Calculated properties

At the PBE0-D3(BJ) level, the gas-phase reaction ZnCpCl → ZnCl + Cp shows a reactant Zn-C distance to the leaving group of 2.220 angstrom, a Wiberg-Mayer bond order to the leaving group (total) of 0.45, a Q_Bader(L), L = leaving ligand, reactant geometry of -0.48 e and a ΔE_elec for dissociation into unrelaxed fragments of 304 kJ mol⁻¹.
At the PBE0-D3(BJ) level, the gas-phase reaction ZnMe(CH2SiMe3) → ZnMe + CH2SiMe3 shows a reactant Zn-C distance to the leaving group of 1.927 angstrom, a Wiberg-Mayer bond order to the leaving group (total) of 0.51, a reciprocal of the compliance constant of the bond that breaks of 223 N/m, a Q_Bader(L), L = leaving ligand, reactant geometry of -0.42 e and a ΔE_elec for dissociation into unrelaxed fragments of 350 kJ mol⁻¹.